According to RPBE, an isolated Cu adatom on W(110) under 1.5% biaxial compressive strain (remark: the same calculation in r2SCAN+rVV10 missed its lab check on metal adatoms) has an adatom binding energy relative to the free atom (negative = bound) of -3.060 eV.

At the RPBE level, an isolated Ru adatom on Ru(0001) carrying one C atom per four surface atoms (remark: the same calculation in r2SCAN+rVV10 missed its lab check on metal adatoms; the adatom is metastable, as it's lower once it enters or rearranges the surface; the added element's arrangement is assumed) shows an adatom binding energy relative to the free atom (negative = bound) of -5.149 eV.

According to DFT-PBEsol, a single Mo adatom on Ta(110) with In in a quarter of its top layer (remark: the same calculation in r2SCAN+rVV10 missed its lab check on metal adatoms; the added element's arrangement is assumed) has an adatom binding energy relative to the free atom (negative = bound) of -5.329 eV.

At the r2SCAN+rVV10 level, an isolated Ru adatom on Cu(111) under 3% biaxial compressive strain (remark: this method missed its lab check on metal adatoms) shows an adatom binding energy relative to the free atom (negative = bound) of -3.452 eV.